First-principles data

Calculations on Cs2InBiCl6 in Fm-3m with SevenNet-0+D3(BJ) (machine-learned potential) yield a lowest zone-centre optic mode frequency (negative when imaginary) of -43.58 1/cm.